DFT results

According to PBEsol on HSE06 geometries, Ag_Zn in wurtzite zinc monoxide [P63mc] (charge +1, spin 1, about Cs symmetry, nucleus: Ag with 4 O at 2.08 to 2.13 Å, part of the defect and with the most spin) has a N↑ − N↓ in the atom's Voronoi cell of 0.493 electrons.